Calculated properties

At the HSE06 hybrid DFT level, the (110) face of La5PSe4 (I4/mmm, tetragonal) (film thickness 9.0 Å) shows an electronic DOS in a window of about ±0.2 eV centered on the Fermi energy of 0.341 states/eV per atom.